Simulation summary

Task: estimate the PBE0-D3(BJ) on r²SCAN+rVV10 geometries result for the reaction Si-N + HCl → Si-Cl + H-N of one molecule with one Si-N bond in Si36N22C28H54 model of a-SiCN:H at 39 at% H (at one 1.77 Å bond picked as typical, with the attacked Si bonded to 1 N and 3 C, and the leaving N to 3 Si at angles of 113° and 119° to the bond) (remark: the glass is a bond-switching model).
Answer: theoretical electronic gap of the cell at k = 0 before the gas molecule enters 5.49 eV, theoretical Γ-point electronic gap of the cell in the initial state (molecule in place, not yet reacted) 5.51 eV and theoretical zone-center band gap of the reacted supercell 5.36 eV

Q: What does PBE0-D3(BJ) on r²SCAN+rVV10 geometries give for the reaction Si-CH3 + H2O → Si-OH + CH4 of one molecule with one Si-CH3 bond in carbon-doped oxide (SiCOH) with one CH3 for every three Si (amorphous Si30C10O55H30 model) (at one 1.83 Å bond picked for a low transition state, with the attacked Si bonded to 3 O and 1 C, and the leaving C to 3 H and 1 Si at angles of 109°, 111° and 113° to the bond) (remark: the glass is a bond-switching model)?
A: The theoretical electronic gap of the cell at k = 0 before the gas molecule enters is 8.08 eV, the theoretical Γ-point electronic gap of the cell in the initial state (molecule in place, not yet reacted) is 7.58 eV, the theoretical transition-state band gap at Γ is 6.79 eV and the theoretical zone-center band gap of the reacted supercell is 8.08 eV.